Calculated properties

At the HSE12s level, CsSnF2Br (010) [Cm] (7.1 Å film) (remark: doubtful: it includes the strain energy of another functional's geometry) shows a surface energy σ of 0.07 J/m2.
At the HSE06 level, Zn2Sn2PBiSb2 [C2] (remark: doubtful: it includes the strain energy of another functional's geometry) shows a formation energy referenced to the C2 phases of Zn2Sn2PSb3 and Zn2Sn2PBi3 of -2.111 meV atom⁻¹.
At the HSEsol level, Ga6AsSb5 [R3] shows a computed maximum bandgap in the neighbourhood of the Fermi energy of 0.426 eV and a computed energy gap between occupied and unoccupied states of 0.426 eV.
At the PBEsol level, BaPdAlSi2 (100) [I-4m2] (8.6 Å film) shows an E_vac − E_F of 3.60 eV.
At the PBEsol level, a neutral Te_S center (site 2 of 2) in ordered ZnS0.75Te0.25 [P-4m2] (32-atom cell) shows a mean outward relaxation of the nearest neighbours around the defect of 0.207 Å and a max. displacement of host atoms of 0.210 Å.
At the LDA level, the (11-20) surface of MgLaPd4In2 [R-3m] (11.3 Å film) (remark: doubtful: it includes the strain energy of another functional's geometry) shows a surface energy σ of 1.27 J/m2.
At the GFN1-xTB (tight binding) level, a neutral Ge vacancy (site 3 of 3) in Ge3Si [P21/m] (32-atom cell) shows a computed energy gap between occupied and unoccupied states of 0.000 eV.
At the HSE06 level, La3Ga2Ge4 [C2/m] shows a computed E_g of 0.00 eV.
According to r2SCAN+SOC, a B_C center (next to 6 Ti) in Ti3TaAl2C2 [P3m1] (12.5% B) has a near-Fermi-level density of states (DOS, window half-width ≈ 0.4 eV) of 0.375 states/eV per atom.
At the HSE06 level, a neutral V_O center (site 4 of 6) in MgCdZn4O6 [Pm] (24-atom cell) shows a computed maximum bandgap in the neighbourhood of the Fermi energy of 2.218 eV and a computed energy gap between occupied and unoccupied states of 2.218 eV.
According to r2SCAN, MnFe2Ga (110) [Fm-3m] (7.9 Å film) (remark: not the ground state) has a near-Fermi-level density of states (DOS, window half-width ≈ 0.2 eV) of 0.777 states/eV per atom, a spin polarisation of the electronic states near the Fermi level of -33.36 % and a maximum site-projected spin moment of 3.173 μB.
At the r2SCAN level, AgAl [P-3] shows an a of 7.248 Å and a c-axis length of 4.719 Å.
At the PET-OMat-S (machine-learned potential) level, Y4NbN5 [I4] shows a stiffness matrix element C44 of 115.6 GPa, a Poisson's ratio from the Hill-averaged bulk and shear moduli of 0.213, a longitudinal sound speed in the polycrystalline material of 7.326 km s⁻¹, a polycrystalline shear wave velocity of 4.423 km s⁻¹ and a Debye temperature Θ_D from the average sound velocity of 608.6 K.
According to mBEEF, a neutral In vacancy (site 6 of 7) in In7As6Sb [P1] (28-atom cell, from the pure elements) (remark: doubtful: it includes the strain energy of another functional's geometry) has a formation energy of 3.16 eV.
According to LDA, Co4NiAg3 [Cmmm] has a formation energy per atom of 0.43 eV per atom.
At the LDA level, a nanosheet of MgAl2Se4 [R-3m] (2 layers) shows an ionization energy of 5.06 eV.
At the PBEsol level, a Zn_Hg center (site 2 of 2) in MgCdHgS3 [Cm] (1 in 4) (remark: doubtful: it relaxed to a cell whose proportions differ from the given one's by over 8%) shows a computed maximum bandgap in the neighbourhood of the Fermi energy of 1.162 eV and a computed energy gap between occupied and unoccupied states of 1.162 eV.
At the r2SCAN level, a Pb_Sn center in La5Ir2Sn [Fmmm] (1 in 4) shows an a of 11.51 Å, a lattice parameter b of 11.51 Å, a c-axis length of 14.19 Å, an average distance from the impurity site to the 10 nearest atoms of 3.508 Å and a volume change per atom of 0.294 %.
At the r2SCAN level, the (110) surface of Ca4AuSnN2 [Amm2] (7.1 Å film) shows a mean nearest-neighbour (NN) spacing of 2.366 Å, a slab thickness d between the centres of the outermost atoms of 6.011 Å and a min. internuclear distance of 2.028 Å.
According to PBEsol, YTi2S4I (101) [P4/mmm] (4.1 Å film) has an E_vac − E_F of 4.57 eV.
At the PET-OMat-S (machine-learned potential) level, a Zr_Ta center in TiTaMo2 [P4/mmm] (1 in 8) shows a substitutional energy of 0.68 eV.
According to LDA, SrPdNiSb2 (100) [P4/nmm] (4.5 Å film) (remark: doubtful: it includes the strain energy of another functional's geometry) has a surface energy σ of 0.94 J/m2.
According to r2SCAN, MgY2 (001) [Cmcm] (13.5 Å film) has a surface energy σ of 1.03 J/m2.
At the SG4 level, BaSr2Mg2In2 (11-20) [R-3m] (7.8 Å film) shows a near-Fermi-level density of states (DOS, window half-width ≈ 0.2 eV) of 1.109 states/eV per atom.